Calculations on MgSnN2 (R3m) (at 7.5 GPa) with PBE yield a relative change in volume ΔV/V0 of -5.646 %.
Calculations on MgZn2S3 (Cc) (+1.8% shear strain between [001] and [010]) with LDA yield a calculated band gap Eg of 2.45 eV.
With PBEsol, we obtain for CSi3 (P-4m2, tetragonal) a near-Fermi-level density of states (DOS, window half-width ≈ 0.2 eV) of 0.151 states/eV per atom and an average electron speed at the Fermi level of 4.039 10⁵ m/s.
Calculations on MoCrTe6 (Fm-3m, cubic) with LDA (remark: doubtful: it includes the strain energy of another functional's geometry) yield a heat of formation of 0.60 eV/atom.
With PET-OMat-S (machine-learned potential), we obtain for ordered InP0.5Sb0.5 (P3m1, trigonal) an average volume per atom of 31.4 Å3/atom.
With MACE-MPA-0 (machine-learned potential), we obtain for CSi9 (R3m, rhombohedral) a polycrystalline shear modulus in the Voigt-Reuss-Hill approximation of 45.03 GPa, an E_Hill of 115.4 GPa, an elastic tensor component C11 of 149.5 GPa, an elastic tensor component C12 of 54.64 GPa, an elastic tensor component C13 of 50.55 GPa and an elastic tensor component C33 of 183.2 GPa.
Calculations on GaAl2AsSb2 (P3m1, trigonal) with PBE yield an average volume per atom of 27.9 Å3/atom.
With GFN1-xTB (tight binding), we obtain for In2PAs (P-4m2) (+2% uniaxial strain along [100]) a ΔE vs. the undeformed cell of 1.854 meV atom⁻¹ and a uniaxial stress (+ tensile, − compressive) of 1.096 GPa.
Calculations on VPtS2Se2 (Pm, monoclinic) with PBE (remark: doubtful) yield a near-Fermi-level density of states (DOS, window half-width ≈ 0.2 eV) of 0.230 states/eV per atom and a degree of spin polarisation around EF of 58.59 %.
With PBEsol, we obtain for In2GaScN4 (Pm, monoclinic) an effective mass of electrons of 0.17 m₀.
Calculations on Au2SO4 (Fddd, orthorhombic) with PBE+D3 (remark: doubtful: it includes the strain energy of another functional's geometry) yield a heat of formation of -0.49 eV/atom.
Calculations on Pb2HfSnO6 (I4/m, tetragonal) (+1.6% biaxial strain parallel to (100)) with HSE06@PBE yield a calculated band gap Eg of 3.46 eV.
Calculations on fcc Cu (at 12 GPa) with LAK yield a near-Fermi-level density of states (DOS, window half-width ≈ 0.2 eV) of 0.278 states/eV per atom, an average electron speed at the Fermi level of 11.64 10⁵ m/s, a ħω_p (directional average) of 9.387 eV and a ⟨ρλ⟩ (orientational average) of 6.533 10⁻¹⁶ Ω m². As measured, Cu (Fm-3m) at ambient pressure has a plasma energy of 9.3 eV (optical constants).
Calculations on Mn3Fe2TiO8 (C2/m, monoclinic) with PBE+U yield an average volume per atom of 11.7 Å3/atom.
With PBE, we obtain for ordered Sn0.5Ge0.25Si0.25 (Pmm2, orthorhombic) a polycrystalline shear modulus in the Voigt-Reuss-Hill approximation of 31.03 GPa and an E_Hill of 76.50 GPa.
With PBE+D4, we obtain for hexagonal InN a calculated band gap Eg of 0.00 eV. Experimentally, it has a band gap of 0.7 eV (approximate).
Calculations on ordered W0.5Mo0.5O3 (P2_1, monoclinic) with PET-OMAD-S (machine-learned potential) yield an incompressibility of 64 GPa.
With rigid-ion Morse (force field), we obtain for BaSrTi2O6 (P4/mmm, tetragonal) (+1.5% biaxial strain parallel to (001)) an average volume per atom of 12.6 Å3/atom.
With r2SCAN, we obtain for Zn2Ge2AsP3 (C2, monoclinic) a smallest first-neighbour distance of arsenic of 2.420 Å and a maximum first-shell bond length around arsenic of 2.444 Å.
Calculations on CdMnSeTe (Cm) (+1.5% uniaxial strain along [100], other dimensions held) with r2SCAN yield a net spin moment of 0.00 μB per atom.
Calculations on Nb2Ti6Si7Ge (Pmmm) (+0.75% shear strain between [100] and [010]) with r2SCAN yield a near-Fermi-level density of states (DOS, window half-width ≈ 0.4 eV) of 0.551 states/eV per atom, a ΔE vs. the undeformed cell of 0.183 meV atom⁻¹ and a shear component of the stress tensor of 0.520 GPa.
With r²SCANh, we obtain for VI2 (P-3m1) a calculated band gap Eg of 3.05 eV.
Calculations on Ge3Si (P-4m2) (-3% biaxial strain in the (100) plane, other dimensions held) with Tersoff (force field) yield a ΔE vs. the undeformed cell of 26.92 meV atom⁻¹ and an average of the two in-plane principal stresses (tension taken as positive) of -7.000 GPa.
With TPSS, we obtain for Pt3TeSe5 (P3m1) (+2.4% biaxial strain in the (0001) plane) (remark: doubtful) a near-Fermi-level density of states (DOS, window half-width ≈ 0.2 eV) of 0.351 states/eV per atom.
With rev-vdW-DF2, we obtain for Li2HCl (R-3m, rhombohedral) (+3% [1-100] uniaxial strain, lateral dimensions fixed) a ΔE vs. the undeformed cell of 2.261 meV atom⁻¹ and a uniaxial stress (+ tensile, − compressive) of 1.776 GPa.
Calculations on ThSn (Pm-3m, cubic) with PET-OMat-S (machine-learned potential) yield a heat of formation of -0.42 eV/atom.
With PBEsol, we obtain for L12 ScGa3 a near-Fermi-level density of states (DOS, window half-width ≈ 0.2 eV) of 0.412 states/eV per atom and an average electron speed at the Fermi level of 6.875 10⁵ m/s.
With PET-OMAD-S (machine-learned potential), we obtain for Hf3Si3N8 (R3, rhombohedral) a lowest optical-branch frequency at the BZ center (negative for an imaginary mode) of 77.65 1/cm.
Calculations on ZnSe2 (P-3m1, trigonal) with PBE+D3(BJ) yield a near-Fermi-level density of states (DOS, window half-width ≈ 0.2 eV) of 0.659 states/eV per atom, an average electron speed at the Fermi level of 6.775 10⁵ m/s and a relative energy (pyrite phase = 0) of 219.0 meV atom⁻¹.
With r²SCAN+rVV10, we obtain for Li2OsFeN6 (R-3, rhombohedral) (at 8 GPa) a net spin moment of 0.01 μB per atom.
Calculations on KNi4Pb2 (I4/mcm) with PBE yield a net spin moment of 0.00 μB per atom.
Calculations on NaC (I4_1/acd, tetragonal) with PBEsol yield an elastic tensor component C33 of 56.39 GPa, an elastic tensor component C44 of 12.78 GPa, a νH of 0.283, an aggregate compressional wave velocity VP of 5.609 km s⁻¹, a polycrystalline shear wave velocity of 3.085 km s⁻¹ and a θD from the mean sound velocity of 393.4 K.